First-principles data

Within DFT-r2SCAN, HgZnSe2 (Pm) (remark: doubtful: it includes the strain energy of another functional's geometry) is found to have an energy relative to the Cm order with 58% unlike pairs of 4.069 meV/atom.